CuZn [P4/mmm]
functional: DFT (LDA)
electronic density of states near the Fermi level (within about 0.2 eV): 0.250 states/eV per atom
average electron speed at the Fermi level: 13.38 10⁵ m/s

Cs4PtPdF12 [R-3m, no. 166]
functional: DFT-PBEsol
calculated minimum direct energy gap: 1.638 eV

Y3TaO7 [Cmcm, no. 63]
functional: MACE-MPA-0 (machine-learned potential)
ΔE relative to C2221: 4.08 meV per atom

Sr2WO5 [C2/m, no. 12]
functional: DFT-PBE
electron band mass: 0.78 m0